RPBE on rescaled r2SCAN geometries predicts that the substitutional Ti-P pair (both on Cu sites) in Cu [Fm-3m, No. 225] (supercell, N_sites = 108) (remark: the same calculation in r2SCAN missed its lab check on indium's pairs in Cu and Ag) has a binding energy (most stable structure identified, positive for attraction and negative for repulsion) of 0.320 eV. PBEsol on rescaled r2SCAN geometries gives the H-H pair (interstitial H) in Al [Fm-3m] (108-site supercell, 3.61 Å apart, sharing 1 host neighbour, each H beside 4 Al) (remark: not checked against measurements; takes r2SCAN's k-mesh correction, which is too large for this functional) an E_bind (> 0 attractive, < 0 repulsive) of -0.017 eV.